Computed values

1. CH3O(ad) on a Ru(0001) slab preloaded with 1.3 C5H4Et groups per nm², periodic surface cell of 1.59 square nanometres: rev-vdW-DF2 shortest O-Ru distance (adsorbate O, surface Ru) 2.16 angstrom, intra-adsorbate C–H bond length 1.10 angstrom, intra-adsorbate C–O bond length 1.43 angstrom